When the (114) face of Nb1 Re4 V3 (I4/mmm, #139) is calculated with DFT-r2SCAN, the surface energy σ is 3.34 J/m2.
We ran r2SCAN, against HSE06's band edges on interstitial Na in Y2MgSiO6 (P21/c) and found that its donor level below the CBM is 1.60 eV and its depth of the defect's deepest level from the nearer band edge is 1.60 eV.
When TaMn2Co3Sb3 (Imm2) is calculated with DFT-r2SCAN, the largest site-resolved magnetic moment is 3.83 μB, the net magnetization is 0.53 T, the magnitude of the spin polarization at the Fermi level is 100 % and the FM stabilisation energy against the most favourable competing order is 55 meV per magnetic atom.
We ran DFT-PBEsol on Zr4Nb4Si8Sb4Se3S (P4mm) and found that its formation enthalpy is -0.86 eV atom⁻¹.
When Pt3Si (Pm-3m) is calculated with DFT-r2SCAN, the net magnetization is 0.00 μ_B/atom.
We ran DFT-r2SCAN on Al1 Ni4 Ru1 Te2 (I4/mmm, #139) and found that its density ρ is 7.36 g cm⁻³, its signed distance to the hull of all other phases (positive above) is 89 meV per atom, its E_coh is 4.40 eV atom⁻¹ and its N(EF) is 0.44 per eV per atom.
We ran DFT-r2SCAN on the (110) surface of CuCd2MnS4 (I-42m) and found that its surface energy σ is 0.50 J/m2.
When O4 Pt1 Zn2 (Imma, #74) is calculated with DFT-r2SCAN, the density ρ is 8.26 g cm⁻³, the signed distance to the hull of all other phases (positive above) is 13 meV per atom and the E_coh is 4.05 eV atom⁻¹.
We ran r2SCAN+rVV10 on Eu1 Hf1 S24 Sc22 Te12 (Pmm2, #25) and found that its formation enthalpy is -1.91 eV atom⁻¹.
We ran r2SCAN+rVV10 on Pb2 S4 Ti1 (Pbam, #55) and found that its density ρ is 5.88 g cm⁻³, its signed distance to the hull of all other phases (positive above) is 54 meV per atom and its E_coh is 4.33 eV atom⁻¹.
When CaAu2Zr3O8 (P-3m1) is calculated with DFT-r2SCAN, the formation enthalpy is -2.84 eV atom⁻¹.
We ran DFT-r2SCAN on Ir3 Os3 Re1 (R3m, #160) and found that its density ρ is 22.28 g cm⁻³, its signed distance to the hull of all other phases (positive above) is 55 meV per atom, its E_coh is 7.67 eV atom⁻¹ and its N(EF) is 0.63 per eV per atom.
We ran DFT-HSE06 on Ag1 Al1 Be1 Te3 (Cc, #9) and found that its calculated band gap Eg is 2.02 eV.
When PdSO4 (C2/c) is calculated with DFT-HSE06, the calculated lowest direct bandgap is 3.16 eV.
When the (20-1) face of Gd7 Hf1 O32 Si1 V7 (Cm, #8) is calculated with DFT-r2SCAN, the surface energy σ is 0.68 J/m2.
We ran the study of doping limits (r2SCAN, against HSE06's band edges) on Ge1 I2 Sr3 (C2/m, #12) and found that its p-type pinning energy relative to the VBM is -0.06 eV and its n-type doping limit below the conduction band minimum is -0.37 eV.
When F1 Fe1 O4 S1 (P4/n, #85) is calculated with DFT-r2SCAN, the formation enthalpy is -1.71 eV atom⁻¹.
We ran r2SCAN+D4 on Bi4 Pt3 (P-3m1, #164) and found that its density ρ is 13.77 g cm⁻³ and its N(EF) is 0.497 per eV per atom.
When a dilute Cu solute in Hf2TiWC4 (P2/m) is calculated with DFT-r2SCAN, the solution energy of Cu is 2.34 eV, the solution energy of Cu at the solubility limit is 2.34 eV, the lattice volume change per dissolved copper atom is 10.0 Å^3 and the heat of solution at saturation minus that from the element is 0.00 eV.
We ran DFT-HSE06 on As2 Be1 Si1 (Pna2_1, #33) and found that its average volume per atom is 18.8 Å³ per atom.
When As4 Cl1 Cs3 O12 Ta2 (P-3, #147) is calculated with DFT-r2SCAN, the average volume per atom is 20.8 Å³ per atom.
We ran DFT-PBEsol on the (20-5) face of Ga2 Hf6 Lu4 N5 (C2/m, #12) and found that its work function is 3.49 eV.
We ran DFT-r2SCAN on Al1 Fe2 Ni3 (P4/mmm, #123) and found that its G is 88 GPa and its modulus of elasticity is 227 GPa.
We ran r2SCAN+rVV10 on the (0001) face of S14 Te1 Ti6 (R-3, #148) and found that its ionization potential (IP) is 6.40 eV.
When O13 Sr5 V3 (P-3, #147) is calculated with r2SCAN+U, the G is 33 GPa and the modulus of elasticity is 87 GPa.
We ran DFT-r2SCAN on La16 Sc1 Si18 Th1 Zn18 (P-6, #174) and found that its K0 is 81 GPa.
We ran DFT-r2SCAN on Co1 Fe4 Ga2 (R-3m, #166) and found that its net magnetization is 1.63 μ_B/atom.
When S4 Sc2 Sn1 (C2/m, #12) is calculated with r2SCAN+rVV10, the surface energy weighted by Wulff facet area fractions is 0.40 J/m2, the percentage area of the main crystallographic form in the equilibrium habit is 49 %, the flatness of the minimum-surface-energy crystal shape is 2.43, the elongation of the crystal's equilibrium form is 1.05, the Wulff shape sphericity Ψ is 0.77 and the ΔEf (5 nm particle) is -1.597 eV atom⁻¹.
We ran r2SCAN+rVV10 on AlSiCN (P3m1) and found that its G is 161 GPa and its modulus of elasticity is 388 GPa.
When Ba1 Fe1 O4 (Pnma, #62) is calculated with r2SCAN+U, the density ρ is 4.69 g cm⁻³ and the signed distance to the hull of all other phases (positive above) is 122 meV per atom.
When Zn4GeTe5 (I-4) is calculated with r2SCAN+rVV10, the density ρ is 5.41 g cm⁻³, the signed distance to the hull of all other phases (positive above) is 105 meV per atom and the E_coh is 2.67 eV atom⁻¹.
We ran DFT-r2SCAN on Al1 K3 O3 (C2/m, #12) and found that its net magnetization is 0.00 μ_B/atom.